We ran r2SCAN + SOC on conduction electrons in triclinic CrO₁₂W₃ in P1 and found that its thermopower S with 1e+18 carriers/cm³ at room temperature is -746 μV K⁻¹, its thermopower S with 1e+19 carriers/cm³ at room temperature is -548 μV K⁻¹, its thermopower S with 1e+20 carriers/cm³ at room temperature is -352 μV K⁻¹ and its thermopower S with 1e+21 carriers/cm³ at room temperature is -165 μV K⁻¹.

When V2P in Pnma is calculated with DFT-r2SCAN, the 1D u_rms(V) at 298 K is 0.064 Å and the 1D u_rms(P) at 298 K is 0.062 Å.

We ran DFT-HSE06 on GdInO3 in Pnma and found that its clamped-ion dielectric permittivity ε(∞) is 4.15, its refractive index is 2.04, its birefringence δ is 0.044, its electronic zero-frequency reflectivity R(0) is 0.117 and its electronic contribution to the polarizability is 8.07 Å³ per formula unit.

We ran DFT-r2SCAN on triclinic O₄PbRb₄ in P1̄ and found that its wavenumber of the most intense infrared band is 488 cm⁻¹, its integrated molar absorption coefficient of the strongest IR band is 531 km/mol, its total IR intensity is 3031 km/mol and its frequency of the highest polar LO mode is 565 cm⁻¹.

When tetragonal Cl₇Mn₂Rb₃ in I4/mmm is calculated with r2SCAN+U+rVV10 and HSE06, the wavenumber of the most intense infrared band is 255 cm⁻¹, the integrated molar absorption coefficient of the strongest IR band is 586 km/mol, the total IR intensity is 1838 km/mol and the frequency of the highest polar LO mode is 294 cm⁻¹.

We ran DFT-r2SCAN on tetragonal As₄Ga₂SiZn in I4̄2m and found that its Frohlich coupling strength for holes is 0.149, its h⁺ polaron binding energy is 5.1 meV and its effective LO phonon energy ħω_LO is 35 meV.

When valence-band holes in monoclinic K₂(HCO₃)F·H₂O in P2₁/m is calculated with HSE06 + SOC (remark: The holes are so heavy that they may hop rather than move in bands, which the calculation assumes), the thermopower S with 1e+18 carriers/cm³ at 900 K is 828 μV K⁻¹, the thermopower S with 1e+19 carriers/cm³ at 900 K is 630 μV K⁻¹, the thermopower S with 1e+20 carriers/cm³ at 900 K is 431 μV K⁻¹ and the thermopower S with 1e+21 carriers/cm³ at 900 K is 227 μV K⁻¹.

We ran DFT-r2SCAN on monoclinic Ag₂PdPt₃S₈ in P2/m (temperature: 600 K) and found that its phonon frequency at which cumulative κ_lat reaches 50% of the total is 34 cm⁻¹ and its phonon frequency at which cumulative κ_lat reaches 90% of the total is 138 cm⁻¹.

We ran r2SCAN + SOC on orthorhombic Ba₂BiInSe₅ in Cmc2₁ and found that its intrinsic σ/τ at 900 K is 0.0019 ×10¹⁸ per Ω m s.

We ran DFT-r2SCAN on monoclinic Mn₂S₄Ti in C2/m (remark: may be too low, without LO-TO splitting) and found that its phonon cutoff frequency is 369 cm⁻¹.

We ran DFT-r2SCAN on orthorhombic CaAl₂S₄ (calcium thioaluminate) in Cccm and found that its S rms displacement from equilibrium along a, ⟨u_a²⟩^(1/2), at 298 K is 0.090 Å, its square root of the b-axis mean-square displacement of S at 298 K is 0.106 Å and its rms displacement of S along c at 298 K is 0.103 Å.

We ran DFT-r2SCAN on orthorhombic Ca₅Ge₂P₆ in Pbam (temperature: 300 K) and found that its frequency at 50% cumulative lattice thermal conductivity for 100 nm grains is 81 cm⁻¹ and its frequency at 90% cumulative lattice thermal conductivity for 100 nm grains is 174 cm⁻¹.

When electrons in Rb2GeSi3O9 in P63/m is calculated with r2SCAN + SOC, the thermopower S with 1e+18 carriers/cm³ at room temperature is -392 μV K⁻¹, the thermopower S with 1e+19 carriers/cm³ at room temperature is -202 μV K⁻¹ and the thermopower S with 1e+20 carriers/cm³ at room temperature is -60 μV K⁻¹.

We ran r2SCAN + SOC on holes in AgP15 in P-1 (remark: The undoped crystal's own electrons and holes change the coefficient by 10 μV/K or more up to 10¹⁸ per cm³ at 900 K, and the second set's often at heavier doping and lower temperature too. Those values hang on the gap, and on giving electrons and holes the same relaxation time. r2SCAN usually makes a gap too narrow. HSE06 gives these bands a gap of 1.64 eV) and found that its thermopower S with 1e+18 carriers/cm³ at 600 K is 656 μV K⁻¹, its thermopower S with 1e+19 carriers/cm³ at 600 K is 458 μV K⁻¹, its thermopower S with 1e+20 carriers/cm³ at 600 K is 261 μV K⁻¹ and its thermopower S with 1e+21 carriers/cm³ at 600 K is 64 μV K⁻¹.

We ran r2SCAN+rVV10 on rhombohedral CuGaSeTe in R3m (temperature: 300 K) and found that its median phonon mean free path for heat conduction is 38 nm, its thermal-conductivity-weighted median phonon group velocity is 1.9 km/s and its thermal-conductivity-weighted median phonon lifetime is 22 ps.

When orthorhombic Ba₂LiSi₃ in Fddd is calculated with r2SCAN + SOC (remark: The undoped crystal's own electrons and holes change the coefficient by 10 μV/K or more up to 10¹⁹ per cm³ at 300 K, up to 10²⁰ at 600 K and up to 10²¹ at 900 K, and the second set's often at heavier doping and lower temperature too. Those values, of which some even have their sign reversed, hang on the gap, and on giving electrons and holes the same relaxation time. r2SCAN usually makes a gap too narrow. HSE06 gives these bands a gap of 0.35 eV), the intrinsic S at room temperature is -252 μV K⁻¹, the intrinsic S at 600 K is -108 μV K⁻¹ and the intrinsic S at 900 K is -70 μV K⁻¹.